DFT results

crystal  symmetry  system  functional  remark  result
D88 Si<sub>3</sub>Ti<sub>5</sub>  -  rhenium substituting for silicon, 1 in 12  r²SCAN-L  doubtful: it includes the strain energy of another functional's geometry  energy of substitution 2.18 eV
Ru2Si  Pnma  -  HSE06  -  density of states within about 0.4 eV of the Fermi energy 0.523 states/eV per atom